DFT results

When the band of the rock of CH3 bonded to Si (the highest in wavenumber of 3 such; 3 modes per cell) at the reacting site before the step O-SiMe3* + Si2Cl6 → O-Si(SiCl3)Cl2* + SiMe3Cl (earlier: SiMe3(NMe2) binds at O-H and loses NMe2 as HNMe2; SiCl3 = trichlorosilyl) on α-cristobalite SiO2(101) with 4.9 single silanols per nm² (1.6 nm² cell) is calculated with PBEsol (remark: not checked against measurements; rough, from few k-points), the infrared intensity (per cell, summed over both in-plane directions) is 380 km/mol.
When an O atom (bonded to 3 In and 1 Zn; 3.66 Å from the defect) at an O vacancy (charge +2; the missing O was bonded to 3 In and 1 Zn; nearest metals In at 2.0 Å, Zn at 2.3 Å, In at 2.4 Å, In at 2.7 Å and In at 3.5 Å) in amorphous oxide of In and Zn in the atomic ratio 1:3 is calculated with r2SCAN (remark: not checked against measurements; a learned potential made the glass; includes a lasting rearrangement of the glass; without the cell's charged background, about 0.2 eV higher per unit of positive charge; with the core hole its sign may differ), the initial-state O 1s binding-energy shift (relative to its element's mean in the defect-free film) is 0.01 eV and the initial-state O 1s binding-energy shift (relative to the same atom without the defect) is -0.07 eV.
When Sn adatom on suspended single-layer 1H-MoS2 with a single Re_Mo substitution is calculated with HSE06+rVV10 on r2SCAN+rVV10 geometries (remark: the same calculation in r2SCAN+rVV10 missed its lab check), the energy relative to the free atom (at the transition state for passing through) is 3.14 eV and the energy relative to an adatom on the pristine sheet (at the transition state for passing through) is 4.29 eV.
When a Ga atom (neighbours O at 1.87, 1.87, 1.97 and 2.01 Å; H at 1.69 Å; nearest metal Ga at 3.19 Å; 1.69 Å from the defect) at an O vacancy with one H 4.2 Å away (charge -1; as H on metal; the missing O was bonded to 2 In and 2 Ga; the metals nearest to the vacant site are In at 1.6 Å, Zn at 1.8 Å, Ga at 1.9 Å, Ga at 3.1 Å and Ga at 3.6 Å) in amorphous phase of In-Ga-Zn-O with 2:3:1 cation stoichiometry is calculated with r2SCAN ΔSCF (remark: not checked against measurements; a learned potential made the glass; it may ionize in a larger cell; metals trap two of the electrons, and in HSE06 such forms are almost never as stable as charge +1; without the cell's charged background, about 0.2 eV higher per unit of positive charge), the core-level Ga 2p binding-energy shift (relative to its element's mean in the defect-free film) is -0.70 eV.
When the etch step *Al + *OH + HF(g) + H2O(g) → *Al-F + H2O(g) + H2O(g) (HF turning OH into H2O, with H2O as the proton's relay) on hydroxylated α-Al2O3(0001) surface (15.3 bridging OH/nm²) (in-plane supercell area: 1.37 nm2) is calculated with r2SCAN+rVV10, the Al-F distance at the transition state (a bond that the reaction forms) is 1.99 Å, the O-H distance at the transition state (a bond that the reaction forms, shorter of two) is 1.01 Å, the O-H distance at the transition state (a bond that the reaction forms, longer of two) is 1.04 Å, the F-H distance at the transition state (a bond that the reaction breaks) is 1.40 Å, the O-H distance at the transition state (a bond that the reaction breaks) is 1.58 Å and the O-Al distance at the transition state (a bond that the reaction breaks, shorter of two) is 1.91 Å.
When polar orthorhombic (Pca21) ZrO2 with Mg on 6.25% of the cation sites and Ta on 12.5% of the cation sites (0 GPa, Zr26Ta4Mg2O64 quasirandom supercell, single configuration) is calculated with PBEsol, the mean static permittivity (at fixed strain) is 27.0, the static permittivity along the long axis a (at fixed strain) is 23.1, the static permittivity along b (at fixed strain) is 29.8 and the static permittivity along the polar axis c (at fixed strain) is 28.3.
When a C-on-Al substitution in 2H-AlN (M_tot = 1 μ_B at q = -2, M_tot = 0 μ_B at q = -3, metastable state at q = -2) is calculated with HISS (remark: one charge is never the lowest (negative U); this method missed its lab check), the transition level above valence band (-2/-3) is 5.13 eV and the transition level below conduction band (-2/-3) is 1.49 eV.
When the reaction N-H* + As(NMe2)3 → N-As(NMe2)2* + HNMe2 (first ligand exchange) on β-Si3N4(0001) (NH2: 6.0/nm², NH: 6.0/nm²) (computational cell spanning 1.50 nm^2) is calculated with rev-vdW-DF2//r2SCAN+rVV10 (remark: not checked against measurements), the adsorption energy before reaction (negative if bound) is -0.53 eV, the reaction energy (from the separated reactants to the separated products) is -0.39 eV and the reaction energy (from the separated reactants to the adsorbed products, before desorption) is 0.54 eV.
We ran PBEsol (partly with r2SCAN force constants) + T-matrix and Boltzmann transport on Re on Ga's site in wurtzite GaN [P63mc] (charge +2, 2 unpaired electrons, no free-carrier scattering, 1e20 defects/cm³, 300 K, relaxation-time approximation) (remark: the same calculation in r2SCAN missed its lab check on dopants that give free carriers; the defect's scattering is probably a little low; leaves out scattering by the defect's spin or reorientation; from a small supercell, whose images affect the defect strongly) and found that its phonon frequency (below which 50% of the heat is carried) is 1.7 THz and its phonon mean free path (below which 50% of the heat is carried) is 840 nm.
We ran TASK on a regular O atom (as a self-trapping site) near the interface of amorphous Al2O3 on amorphous InGaZn4O7 (distance to interface 1 = 5.6 Å, in a-InGaZn4O7, nearest neighbors 1 × In, 2 × Zn) (remark: one site in one model; shallow levels aren't counted) and found that its stable charge across the gap of amorphous InGaZn4O7 is 0.00 e.
When titanium-doped Zn2SnO4 (P4122) (Ti on 3.12% of Zn sites, 7.7 × 10²⁰ Ti atoms per cm³) (dopants: neutral and periodic, site neighbors: 6 O, lattice: undoped r2SCAN, SOC: off) is calculated with TASK on r2SCAN geometries (remark: not checked against measurements), the mean energy of the lowest majority-spin Ti d level in the conduction band (above the valence band edge) is 3.02 eV, the bottom of the lowest majority-spin Ti d level in the conduction band (above the valence band edge) is 3.01 eV, the top of the lowest majority-spin Ti d level in the conduction band (above the valence band edge) is 3.03 eV, the filling of the lowest majority-spin Ti d level in the conduction band is 100 % and the share on Ti of the lowest majority-spin Ti d level in the conduction band is 87 %.
When 2H-MoS2:Sb (P63/mmc, [Sb] = 7.7×10²⁰ cm⁻³, 2.08% of S sites) (periodically doped bulk layered solid, neutral dopants, cell held at the pristine r2SCAN+rVV10 size and shape, no spin-orbit interaction) is calculated with TASK on r2SCAN+rVV10 geometries (remark: the same calculation in HSE06 missed its lab check; the band edge that is followed isn't the host's outermost in this method), the computed change in the band gap (undoped host with as many holes in jellium) is 0.007 eV.
When an ordered monolayer of the amine C12H27N (R-NH2 → RNH2*, R = dodecyl) on uncoated rutile-phase SnO2(110) is calculated with optB88-vdW on rev-vdW-DF2 geometries (remark: not checked against measurements; sensitive to the slab's thickness; a small difference, which magnifies errors; at one density or more, not every molecule is bonded to the surface), the reaction energy per added molecule (on going from 3.11 to 4.66 per nm², negative if favourable) is -1.8 eV.
We ran HSE06 + one-dimensional multiphonon theory on the H-F pair (H_i–F_i) in bixbyite In2O3 [Ia-3] (M_tot = 1 μ_B at q = +1, M_tot = 0 μ_B at q = 0) (remark: other routes probably dominate; such values missed their lab check badly, and real capture can be far faster) and found that its direct multiphonon capture cross-section at 300 K (electron capture at charge +1) is 6.8e-19 cm², its direct multiphonon capture cross-section at 150 K (electron capture at charge +1) is 3.2e-20 cm², its direct multiphonon capture cross-section at 450 K (electron capture at charge +1) is 4.5e-18 cm², its direct multiphonon capture coefficient at 300 K (electron capture at charge +1) is 1.7e-11 cm³/s and its activation energy of the capture cross-section near 300 K (electron capture at charge +1) is 0.13 eV.
We ran HSE06 on r2SCAN geometries on an O atom (bonded to 3 Ga; 2.90 Å from the defect) at interstitial H (charge -1; as a hydroxyl; nearest metals Ga at 2.4 Å, Ga at 2.5 Å, Ga at 2.6 Å, Ga at 3.0 Å and In at 3.1 Å) in amorphous phase of In-Ga-Zn-O with 1:4:1 cation stoichiometry (remark: such values missed their lab check; a learned potential made the glass; metals trap two of the electrons, and in HSE06 such forms are almost never as stable as charge +1) and found that its quadrupole coupling C_Q of ¹⁷O is 5.14 MHz.
We ran PBEsol on Mn substituting for Si at the (101) twin boundary in C54 TiSi2 (one solute atom per 0.80 nm², with a the shortest axis and c the longest) (remark: not checked against measurements) and found that its segregation energy from a substitutional site in bulk TiSi2 (negative if bound) (most stable site) is -0.79 eV.